formula, symmetry, system, functional, remark, result
Pd2Si, P-62m, "boron interstitial, B at its preferred site, with 2 Si and 3 Pd in its coordination shell", r2SCAN, -, smallest ħω of the three localized B modes in a rigid host lattice 51 meV; energy quantum of the second-highest of the three localised boron vibrations with the host held fixed 51 meV; highest of the three localised-mode energies of boron (frozen host) 66 meV
H/Si(100)-(2×1) with H-Si-Si-H dimers, -, "etch step (*Si)SiI3 + I2(g) → *SiI + SiI4(g) (I2 breaking the last Si-Si back bond; once the site has reacted with 2 HI), 1.18 nm² slab model", r²SCAN+rVV10, may include the relief of strain in an etched pit, ZPE contribution to the overall reaction energy (reactants and products both separated) 0.01 eV
"β-Si3N4(10-10) (clean starting surface, H(ads) surface density 3.0 nm⁻²)", -, "removal of one surface atom as NH3(g), A = 1.32 nm² per surface cell", RPBE//r²SCAN+rVV10, "not checked against measurements; a rebuilt layer, which a real surface needn't reach; an upper bound", "lowest-energy removal cost among the sites examined, any ligands taken off the surface 4.29 eV"
the reaction Si2H6* + I* → SiH3SiH2* + HI* on Si-terminated Mo3Si(110) precovered with 5.9 I per nm², -, 1.35 nm² cell, RPBE//rev-vdW-DF2, "the barrier may be too high, as the path starts above the reactants' lowest state; the layer rearranges into a higher form than its reference, and a lower one may exist; it binds differently on the clean surface", "transition-state energy relative to that on the clean surface, both referenced to the gas phase 3.04 eV"